Computed values

gas-phase oxidative addition Ru(PhEt) + NH3 → RuH(PhEt)(NH2), PhEt: ethylbenzene by ωB97M-V//ωB97X-D3(BJ) (ωB97X-V for some structures) (remark: this method missed its lab check on activation energies) -> ΔH‡(298 K) relative to separated reactants on the triplet surface 17.1 kJ/mol
Si(001)-2×1 with all other surface sites capped by H, band of the bend of H bonded to two Si (mixed with the bend of SiH bonded to two Si; the higher in wavenumber of 2 such; one mode per cell) at the reacting site after the step Cl* + H* → HCl(g) (with both atoms from the first of two neighbouring top atoms that aren't dimerised (SiH-Cl and SiH-H); each site atom also has an outer H), 2.4 nm² surface cell by r²SCAN+rVV10 (remark: the product may have lower forms) -> relative contribution of the named vibration to the band 64 %
am-InGaZnO₄, O atom (bonded to 2 In and 2 Ga; 3.56 Å from the defect) at an O vacancy (charge +2; the missing O was bonded to 1 In, 1 Ga and 1 Zn; nearest metals In at 2.1 Å, Zn at 2.2 Å, Ga at 2.4 Å, Zn at 2.9 Å and Zn at 3.0 Å) by LAK on r²SCAN geometries (remark: such values missed their lab check; a learned potential made the glass) -> electric quadrupole coupling constant C_Q of the O-17 nucleus -3.40 MHz
MoF6 adsorbed on Si-terminated Mo3Si(110) by rev-vdW-DF2 (remark: this method missed its lab check on binding energies) -> ΔG_ads (harmonic approximation, 200 °C, 10 Pa) -0.84 eV, ΔG_ads (harmonic approximation, 300 °C, 10 Pa) -0.61 eV, ΔG_ads (harmonic approximation, 400 °C, 10 Pa) -0.38 eV
the gas-phase dissociative electron attachment e⁻ + SbOF2 → SbOF + F⁻ by ωB97M-V//ωB97X-D3(BJ) (remark: not checked against measurements) -> E_th (thermochemical, 0 K) -0.26 eV
amorphous phase of In-Ga-Zn-O with 1:1:2 cation stoichiometry, In atom (bonded to 6 O; 3.34 Å from the defect) at an O vacancy holding one H (charge +1; as H on metal; the missing O was bonded to 1 In, 1 Ga and 2 Zn; nearest metals Zn at 1.9 Å, Ga at 1.9 Å, In at 2.2 Å, Zn at 2.4 Å and In at 3.4 Å) by LAK on r²SCAN geometries (remark: such values missed their lab check, which had only other elements; a learned potential made the glass; the sign means little, as η is near 1) -> ¹¹⁵In NMR quadrupolar coupling parameter C_Q 351 MHz
gaseous CoF2Cl⁺, cation of: chlorodifluorocobalt by ωB97M-V//ωB97X-D3(BJ) (remark: a ground state's spin is unsure) -> multiplicity of the electronic ground state 6
beta-Si3N4 (P63/m), Pd on Si's site, in its lowest form at each charge by DD-r²SCAN (remark: the spin is unsure; the supercell may bias an open shell's anisotropy; not checked against measurements) -> minimum principal component of the elastic dipole tensor for q = 0 (positive = expansive) 4.2 eV, P_2 (q = 0), elastic dipole tensor eigenvalue with P_1 ≤ P_2 ≤ P_3 (positive for expansion) 14.7 eV, P_1 in the 0 charge state (elastic dipole principal values ordered P_1 ≥ P_2 ≥ P_3, positive for dilatation of the crystal) 19.9 eV
an intermediate of the gas-phase ligand exchange IrF6 + BCl3 → IrClF5 + BCl2F, quartet, whose only reacting bonds are the old Ir-F and the new B-F by PW6B95-D3(BJ)//ωB97X-D3(BJ) (remark: not checked against measurements; strong spin-orbit coupling is left out) -> H(298 K) − ΣH(free reactants, 298 K) 26.6 kJ/mol
gas-phase reaction Al(CH3CH(CH2)CH3)2(dmap) → AlH(CH3CH(CH2)CH3)(dmap) + CH3C(CH2)CH3, dmap: 1-dimethylamino-2-propoxide by CCSD(T)//PBE0-D3(BJ) (remark: the same calculation in ωB97M-V missed its lab check) -> reaction enthalpy at 298 K 101.5 kJ/mol
gaseous Zn(CF3), name: (trifluoromethyl)zinc by ωB97M-V//ωB97X-D3(BJ) -> Zn-centred 4s character of the orbital holding the additional electron in the structurally relaxed anion 57 %, C-centred 2s character of the orbital holding the additional electron in the structurally relaxed anion 14 %, C-centred 2p character of the orbital holding the additional electron in the structurally relaxed anion 9 %, F-centred 2p character of the orbital holding the additional electron in the structurally relaxed anion 6 %, added-electron orbital character not attributable to occupied free-atom shells (geometry-optimized anion) 13 %, root-mean-square (RMS) radius of the orbital occupied by the extra electron in the geometry-optimized anion 2.1 angstrom
Rh(C₂H₄)F₅ adsorbed on the Rh (111) facet by r²SCAN+rVV10//rev-vdW-DF2 (remark: the same calculation in rev-vdW-DF2 missed its lab check; some starts fell apart, so it may be short-lived; the slab's lower magnetic state isn't used) -> reaction energy to form it from solid rhodium and gaseous CH₄, HF and H₂ 2.84 eV
gas-phase ligand exchange via proton transfer Rh(CH₂CHCH₂)₃ + (CH₃)₂NNH₂ → Rh(CH₃N(CH₃)NH)(CH₂CHCH₂)₂ + CH₃CHCH₂ by ωB97M-V//ωB97X-D3(BJ) -> Eckart κ(T) for the highest transition state at T = 100 °C 3.8, Eckart κ(T) for the highest transition state at T = 200 °C 2.2, Eckart κ(T) for the highest transition state at T = 300 °C 1.7, Eckart κ(T) for the highest transition state at T = 400 °C 1.5
the gas-phase oxidative addition Ru(tmm)(CO)2 + Si2H6 → Ru(SiH3)2(tmm)(CO)2, tmm: trimethylenemethane by PW6B95-D3(BJ)//ωB97X-D3(BJ) (remark: the same calculation in ωB97M-V missed its lab check on transition metals' reaction enthalpies; the bond is only partly broken in the product) -> enthalpy of reaction at 298 K -127.8 kJ/mol
gas-phase dissociative ionization e⁻ + InH3(PMe3) → InH3⁺ (as loosely held pieces) + PMe3 + 2 e⁻ by r²SCAN-D4//ωB97X-D3(BJ) (remark: not checked against measurements) -> E_th (thermochemical, 0 K) 10.44 eV
HfZrO4 (Pc), vacancy of Zr, net spin 1 μB at charge -1 and 0 μB at charge -2 by r²SCAN (remark: this method missed its lab check) -> trap level E_t − E_v (2−/1−) 1.07 eV, trap depth E_c − E_t (2−/1−) 3.40 eV